Task: estimate the PBEsol result for the band of the antisymmetric Si-O stretch of O bonded to two Si (one mode per cell) at the reacting site before the step O-H* + O-SiMe2(NMe2)* → (O)2SiMe2* + HNMe2 (earlier: SiMe2(NMe2)2 binds at O-H and loses NMe2 as HNMe2) on amorphous SiO2 with 4.1 OH per nm² (1.5 nm² cell) (remark: one small patch, and a learned potential made the glass).
Answer: ⟨d⟩ of the stretching bonds 1.649 Å

Q: What does rev-vdW-DF2 give for the band of the Ga-O stretch of O bonded to Ga and Si (mixed with the antisymmetric Si-Cl stretch of Cl bonded to Si; one mode per cell) at the reacting site before the step O-Si(SiCl3)Cl2* + H2O → O-Si(SiCl3)Cl(OH)* + HCl (earlier: Si2Cl6 binds at O-H and loses Cl as HCl; SiCl3 = trichlorosilyl) on amorphous InGaZnO4 surface with 6.9 OH groups per nm² (1.2 nm² per periodic cell) (remark: one small patch, and a learned potential made the glass)?
A: The ⟨d⟩ of the stretching bonds is 1.830 Å.

Q: What does r2SCAN+rVV10 give for the band of the C-C stretch of CH3 bonded to C (mixed with the rock of CH3 bonded to C; N-C stretch of CH2 bonded to C and N; the lower in wavenumber of 2 such; 3 modes per cell) at the reacting site after the step Ge-H* + Hf(NEtMe)4 → Ge-Hf(NEtMe)3* + HNEtMe on H–Ge(100)(2×1) with one Ge–H bond per dimer atom (1.3 nm² per periodic cell) (remark: the product may have lower forms)?
A: The ⟨d⟩ of the stretching bonds is 1.521 Å, the Cartesian harmonic force constant k coupling the two atoms along their bond is 18.5 eV/Å² and the proportion of the band due to the named motion is 22 %.

Task: estimate the rev-vdW-DF2 result for the band of the antisymmetric N-H stretch of NH2 bonded to Si (one mode per cell) at the reacting site before the step N-H* + N-Hf(NH2)3* → (N)2Hf(NH2)2* + NH3 (earlier: HfCl4 binds at N-H and loses Cl as HCl, then NH3 replaces the grafted group's Cl with NH2, releasing HCl (three times)) on β-Si3N4(0001) covered with NH2 (6.0 nm⁻²) and NH (6.0 nm⁻²) (1.5 nm² per periodic cell).
Answer: ⟨d⟩ of the stretching bonds 1.023 Å

Task: estimate the rev-vdW-DF2 result for the band of the C-C stretch of CH bonded to two C and Ru (mixed with the bend of CH bonded to two C and Ru; the 2nd highest in wavenumber of 4 such; 5 modes per cell) at the reacting site after the step Ru(EtCp)2 → C14H17Ru* + H* (Ru(EtCp)2 dissociates at a C-H bond of an ethyl's CH3) on Ir(111)-(2×2)-O (fcc hollow, 1/4 ML) (1.0 nm² per periodic cell) (remark: the product may have lower forms).
Answer: ⟨d⟩ of the stretching bonds 1.436 Å

Q: What does PBEsol give for the band of the O-H stretch of OH bonded to two Hf (the lower in wavenumber of 2 such; one mode per cell) at the reacting site after the step O-HfCl3* + H2O → O-HfCl2(OH)* + HCl (earlier: HfCl4 binds at O-H and loses Cl as HCl) on amorphous HfO2 surface with 6.7 OH groups per nm² (1.2 nm² per periodic cell) (remark: one small patch, and a learned potential made the glass; the product may have lower forms)?
A: The ⟨d⟩ of the stretching bonds is 0.979 Å.

Q: What does rev-vdW-DF2 give for the band of the antisymmetric Ge-H stretch of GeH3 bonded to Si (2 modes per cell) at the reacting site after the step Ge2H6(g) → GeH3* + GeH3* (at the two atoms of one dimer (bare Si and bare Sn)) on (001) face of silicon (2×1 structure, rest of the surface covered with H) (2.4 nm² per periodic cell) (remark: the product may have lower forms)?
A: The ⟨d⟩ of the stretching bonds is 1.543 Å.

Task: estimate the r2SCAN+rVV10 result for the band of the antisymmetric C-H stretch of CH3 bonded to Pt (6 modes per cell) at the reacting site after the step Pt(MeCp)Me3 → C9H15Pt* + H* (Pt(MeCp)Me3 dissociates at a C-H bond of the ring's methyl) on Ru(0001) surface with a (2×2) overlayer of O in hcp hollows at 0.25 ML coverage (1.0 nm² per periodic cell) (remark: the product may have lower forms).
Answer: ⟨d⟩ of the stretching bonds 1.092 Å and Cartesian harmonic force constant k coupling the two atoms along their bond 30.5 eV/Å²

Q: What does r2SCAN+rVV10 give for the band of the symmetric Mo-O stretch of O bonded to Mo (one mode per cell) at the reacting site after the step O-H* + MoO2Cl2 → O-MoO2Cl* + HCl on Si0.5Ge0.5(100), with OH on each dimer's Si and H on its Ge, on alternate sides of the row (1.2 nm² per periodic cell) (remark: one random arrangement of the alloy; the product may have lower forms)?
A: The ⟨d⟩ of the stretching bonds is 1.698 Å and the Cartesian harmonic force constant k coupling the two atoms along their bond is 46.3 eV/Å².

Q: What does rev-vdW-DF2 give for the band of the symmetric Mo-C stretch of CH3 bonded to three Mo (one mode per cell) at the reacting site after the step OMe* → O* + CH3* (earlier: OMe is adsorbed alone) on clean Mo(110) (1.1 nm² per periodic cell) (remark: the product may have lower forms)?
A: The ⟨d⟩ of the stretching bonds is 2.357 Å.

Task: estimate the r2SCAN+rVV10 result for the band of the O-H stretch of OH bonded to Al (one mode per cell) at the reacting site after the step O-H* + HfCl4 → O-HfCl3* + HCl on AlN(10-10), with one OH on each top Al and one H on each top N (0.9 nm² cell) (remark: the product may have lower forms).
Answer: ⟨d⟩ of the stretching bonds 0.961 Å and Cartesian harmonic force constant k coupling the two atoms along their bond 50.4 eV/Å²